α-NbO2 in I41/a, interstitial N by HSE (remark: this charge state isn't settled) → distance from the N atom to its nearest neighbour, Nb (charge +3) 2.07 Å, distance from the N atom to its nearest neighbour, Nb (charge +1) 2.05 Å, distance from the N atom to its nearest neighbour, Nb (charge -3) 2.06 Å